Q: What does PBEsol on r²SCAN geometries give for Si substituting for Ti in amorphous Ti35Al15N50 (site-averaged) (remark: not checked against measurements; a learned potential made the glass; some hops don't start from their lowest state; only 2 sites gave a value; sites were chosen for an easy hop of the host's atom)?
A: The dopant–vacancy pair binding energy, adjacent Ti vacancy, positive if attractive is 0.10 eV and the vacancy-mechanism activation energy referenced to Ti self-diffusion, ΔEm − Eb with Eb positive for attraction is 0.02 eV.

Q: What does ωB97M-V/C-PCM//B3LYP-D4 give for the aqueous cleavage of the Si-O bond of Si(OH)3-OSO2OH (a cluster model of SiO2 in sulfuric acid) by water (helped by NH3) (3 further explicit waters, etchant at 1 mol/L, associative path) (remark: this method missed its lab check)?
A: The Δ‡G at 25 °C (greatest increase from the reactants or any preceding local minimum) is 46.2 kJ mol⁻¹ and the log10 of the Eyring rate constant per bond (s⁻¹) at 25 °C and 1 M etchant is 4.7.

Task: estimate the LAK on r²SCAN geometries result for an O atom (neighbours Zn at 1.99 Å (which has 4 O), In at 2.09 Å (6 O), In at 2.18 Å (5 O), In at 2.41 Å (6 O); 2.6 Å from the defect) at interstitial H (charge -1; as H on metal; nearest metals In at 1.9 Å, In at 2.0 Å, In at 2.9 Å, In at 3.1 Å and In at 3.3 Å) in amorphous indium-zinc oxide (5:1 In:Zn) (remark: such values missed their lab check; a learned potential made the glass; usually not the lowest form at this charge; includes a lasting rearrangement of the glass).
Answer: ¹⁷O quadrupole coupling constant (C_Q) -4.16 MHz and quadrupolar asymmetry parameter ηQ 0.67

Q: What does HSE06 give for Os(Ge) in tetragonal GeO2 (charge 0, spin 1, about D2h symmetry, nucleus: Os with 6 O at 1.95 to 1.97 Å, part of the defect and with the most spin)?
A: The net unpaired spin inside the atomic Voronoi polyhedron is 1.447 electrons, the site-projected net spin of s character (PAW sphere) is 0.069 electrons, the p-projected spin magnetization within the atom's PAW sphere is 0.011 electrons, the d-orbital spin population in the atom's PAW sphere is 1.471 electrons and the f-electron spin density integrated over the atomic PAW sphere is -0.012 electrons.